Compound & Symmetry & System & Method & Remark & Result \\
\hline
low-cristobalite SiO$_{2}$(101) (single-silanol coverage: 4.9 nm⁻²) & - & band of the O-H stretch of weakly hydrogen-bonded OH bonded to Si (the lower in wavenumber of 2 such; one mode per cell) at the reacting site after the step O-SiMe3* + [AlMe2(OiPr)]2 → O-Al2Me3(OiPr)2* + SiMe4 (earlier: SiMe3(NMe2) binds at O-H and loses NMe2 as HNMe2), 1.6 nm² cell & r²SCAN+rVV10 & such values missed their lab check in r2SCAN+rVV10; the product may have lower forms; rough for a hydrogen-bonded group & anharmonicity-corrected wavenumber (Morse model) 3511 cm-1 \\
ferroelectric orthorhombic hafnia & - & Ti$_{\mathrm{Hf}}$-H$_{\mathrm{i}}$ complex, charge -2, spin 1/2, about C1 symmetry, nucleus: O with 2 Hf at 2.02 to 2.12 Å and 1 Ti at 2.12 Å, 2.12 Å from the atom with the most spin & DD-PBE0 on HSE06 geometries & the electron may be partly the host's own & isotropic ¹⁷O hyperfine constant A$_{iso}$ 2.23 MHz; ¹⁷O anisotropic HFCC A$_{aniso}$ (A∥ = A$_{iso}$ + 2A_aniso) -2.04 MHz; nuclear quadrupole coupling constant of ¹⁷O 1.76 MHz; ∫(ρ↑ − ρ↓) dV over the atom's Voronoi cell 0.015 electrons \\
SiH3NMe2 on the bare TiC(100) surface & - & coverage 0.82 per nm², intact & r²SCAN+rVV10 & at best metastable, as a reacted form is lower in r2SCAN+rVV10 & total Bader charge summed over the adsorbate atoms, net of nuclear charge 0.10 e; Δφ upon adsorption -0.18 eV \\
alpha-Al2O3 & R-3c & Cd on Al's site, charge 0, spin 1/2, about C1 symmetry, nucleus: Cd with 6 O at 2.03 to 2.23 Å, part of the defect, 2.18 Å from the atom with the most spin & r²SCAN on HSE06 geometries & the isotropic part lacks core polarization & isotropic hyperfine parameter a(¹¹¹Cd) 309 MHz; axial hyperfine parameter b of ¹¹¹Cd (defined by A∥ = a + 2b) -65.1 MHz \\
bare (10$\bar{1}$0) surface of GaN & - & ordered monolayer of the phosphonic acid C12H11O3P (R-PO(OH)2 → RPO3H* + H*, R = biphenyl-4-yl, H* on a surface anion), 4.06 molecules per nm², 2 per cell & BEEF-vdW on rev-vdW-DF2 geometries & this kind of calculation missed its lab check; such changes were mostly too negative; protons moved, so the layer isn't quite the equation's product & vacuum level shift ΔE$_{vac}$ on coating, excluding band bending 0.29 eV \\
ordered Ga$_{0.75}$Al$_{0.25}$P & P$\bar{4}$3m & Fe$_{\mathrm{Al}}$, an ordered alloy & r²SCAN with HSE06 band edges & this method missed its lab check & most positive stable charge 0.00 e \\
CuAl2 & I4/mcm & randomly placed Mo atoms on Al sites, 2.9 per 100 lattice sites, or 4% of the Al sites & PBEsol & - & d$_{min}$(Mo–Mo) 3.37 Å; minimum Mo–Cu nearest-neighbor distance 2.65 Å; minimum Mo–Al nearest-neighbor distance 2.52 Å; d$_{min}$(Cu–Cu) 2.34 Å; minimum Cu–Al nearest-neighbor distance 2.42 Å; d$_{min}$(Al–Al) 2.59 Å \\
zinc-blende ZnS & F$\bar{4}$3m & Cl$_{\mathrm{S}}$ & HSE06 & this method missed its lab check & most positive stable charge 1 e; lowest stable charge state 0.00 e \\